* ordered Rb0.5Na0.5MgAs (#99): r2SCAN meta-GGA direction-averaged lattice contribution to the thermal conductivity at room temperature 1.602 W/m-K, 300 K lattice thermal conductivity (LTC) transverse to the c axis 2.159 W/m-K, c-axis component of the lattice thermal conductivity tensor at room temperature 0.489 W/m-K, directionally averaged lattice thermal conductivity at room temperature without isotope scattering 1.626 W/m-K
* Ga6PtNiCo4 (#139), external pressure of 5 GPa: HSE06 hybrid DFT calculated band gap 0.00 eV
* MgPd2Ag (P4/mmm): HSE06 hybrid DFT formation energy -0.56 eV atom⁻¹
* ordered In0.75Ga0.25S (#63): r2SCAN meta-GGA formation energy -0.65 eV atom⁻¹
* RhNiSb (P4/nmm): r²SCAN+rVV10 calculated band gap 0.00 eV
* Mg2Si3 (#58): HSE06 hybrid DFT calculated band gap 0.00 eV
* Ni2SiO4 (#227): DFT-LDA net spin moment 0.57 μ_B/atom
* Ag2ZrLaSb2 (#164): HSE06 hybrid DFT V/N 23.7 Å³ per atom
* CuSn2GaO4 (C2/m), +2% uniaxial strain along [001]: HSE06 hybrid DFT largest Ga–ligand distance in the first coordination shell 2.100 Å, mean transverse normal strain -0.184 %
* La2B3C (#44): DFT (PBEsol) calculated band gap 0.00 eV
* In2SnSe4 (#166): r²SCAN+rVV10 formation energy -0.59 eV atom⁻¹
* MnVRb2F6 (#225): DFT (PBEsol) net spin moment 0.20 μ_B/atom
* In2Ir2B (#71), external pressure of 3 GPa: TASK density of states within about 0.2 eV of the Fermi energy 0.274 states/eV per atom
* Mn5SbTe2 (#139): r²SCAN+rVV10 (remark: doubtful: it relaxed to a cell whose proportions differ from the given one's by over 8%; without LO-TO splitting) maximum zone-center phonon frequency (no LO-TO splitting) 223 cm^-1
* InIrFeHf (#216): PET-OMat-S (machine-learned potential) incompressibility 168 GPa
* Ag2CuBa3O6 (#12): MACE-MPA-0 (machine-learned potential) formation energy -1.61 eV atom⁻¹